| Compound | Symmetry | Method | Result |
|---|---|---|---|
| TmAgSn | P63mc | r²SCAN | electrical resistivity along the a axis at room temperature 22 μΩ cm; resistivity ρc at room temperature 63 μΩ cm |
| Nb3Te2 (niobium telluride) | I4/mmm | r²SCAN | electrical resistivity along the a axis at room temperature 25 μΩ cm; resistivity ρc at room temperature 370 μΩ cm |
| Tb-Ni-Al compound Tb2Ni2Al | Immm | r²SCAN | electrical resistivity along the a axis at room temperature 20 μΩ cm; electrical resistivity along the b axis at room temperature 53 μΩ cm; resistivity ρc at room temperature 33 μΩ cm |
| La-Ni compound La7Ni16 | I-42m | r²SCAN | electrical resistivity along the a axis at room temperature 160 μΩ cm; resistivity ρc at room temperature 170 μΩ cm |
| Pd3Te2 | Cmcm | r²SCAN | electrical resistivity along the a axis at room temperature 33 μΩ cm; electrical resistivity along the b axis at room temperature 72 μΩ cm; resistivity ρc at room temperature 29 μΩ cm |
| Zr2B (zirconium boride) | R-3m | r²SCAN | electrical resistivity along the a axis at room temperature 33 μΩ cm; resistivity ρc at room temperature 93 μΩ cm |
| YNi2Ge2 (yttrium nickel germanide) | I4/mmm | r²SCAN | electrical resistivity along the a axis at room temperature 29 μΩ cm; resistivity ρc at room temperature 15 μΩ cm |
| Sr2Rh5B4 | Fmmm | r²SCAN | electrical resistivity along the a axis at room temperature 44 μΩ cm; electrical resistivity along the b axis at room temperature 45 μΩ cm; resistivity ρc at room temperature 46 μΩ cm |